{"compound": "Si vacancy (V_Si) near the interface of SiO2 with the polar basal faces of 4H-SiC", "system": "0.7 Å into the 4H-SiC from interface 1, the Si face, (0001), of 4H-SiC against SiO2, at a site bonded to 3 C + 1 O", "method": "DFT (r2SCAN)", "remark": "one site in one model; a metastable level in HSE06; the defect moves or rebonds away from this site; includes a wider rearrangement of the stack; not converged with the cell's size; the same calculation in HSE06 missed its lab check", "thermodynamic charge-state transition energy (+1/-2) measured from the valence band top of 4H-SiC [eV]": 1.71}